{"formula": "zinc blende carborundum", "xc": "PET-OMat-S (machine-learned potential)", "energy relative to the P3m1 structure [meV/atom]": -4.65}